Hf(0001) on top of rock salt-structured TiN(110) by r2SCAN+rVV10 -> vertical distance across the interface 1.85 Å
Ca(111) on MoN(0001) (δ-MoN structure) by r2SCAN+rVV10 -> vertical distance across the interface 1.39 Å
Pt<sub>3</sub>Sn(111) on top of rutile-structured MgF<sub>2</sub>(101) by r2SCAN+rVV10 -> vertical distance across the interface 2.49 Å
Cd(0001) on top of orthorhombic perovskite-structured LaScO<sub>3</sub>(001) by r2SCAN+rVV10 -> vertical distance across the interface 2.52 Å